Calculated properties

Calculations on Pb2HfTiO6 (space group R3m) with MACE-MPA-0 (machine-learned potential) yield a ΔHf of -2.6 eV atom⁻¹.
Calculations on Na4Ag3AuTe2Se2 (space group Fmm2) with PBE (remark: doubtful: it includes the strain energy of another functional's geometry) yield a mixing enthalpy with respect to P4mm Na2Ag2TeSe and P4mm Na2Au2TeSe of -6.226 meV/atom.
With PBE, we obtain for Co3Fe (space group Pm-3m) (remark: doubtful) a mean Fermi speed of 3.012 10⁵ m/s.
With AM05, we obtain for the (110) surface of SiSe2 (space group I-42d) (12.1 Å film) an electron affinity (EA) of 4.2 eV.
With r2SCAN, we obtain for Pt5S2Se8 (space group P-3m1) a density of states within about 0.4 eV of the Fermi energy of 0.207 states/eV per atom.
Calculations on 2H-Ag with AM05 yield a density of states within about 0.2 eV of the Fermi energy of 0.293 states/eV per atom and a mean Fermi speed of 13.12 10⁵ m/s.
With PET-MAD-S 1.6 (machine-learned potential), we obtain for Sc3In2AlN6 (space group C2/m) a Hill shear modulus of 134.9 GPa and a Hill Young's modulus EH of 330.2 GPa.
Calculations on Y3Al2(100) surface (space group P42/mnm) (t_film = 8.2 Å) with PBE yield an E_surf of 1.2 J m-2.
Calculations on KNaIn2Te4 (space group I422) with PBEsol+D3(BJ) yield a directional harmonic mean hole mass ⟨1/mh*⟩⁻¹ of 0.537 mₑ.
With PBE+rVV10L, we obtain for a neutral V_Ti center in HfTiO4 (space group P21/m) (24-atom supercell, elemental reference states) (remark: doubtful: it includes the strain energy of another functional's geometry) a formation energy of 12.4 eV.
With HSE06@PBE, we obtain for a neutral V_Ge center in scheelite-type ZrGeO4 (supercell size: 24 atoms) (remark: doubtful) a calculated largest Eg near the Fermi energy of 3.435 eV, a total spin magnetic moment of the cell of 4 μ_B and a max. atomic spin moment ms of 0.427 μ_B.
With r2SCAN, we obtain for FeGa (space group Pm-3m) a ΔHf of 0.1 eV atom⁻¹.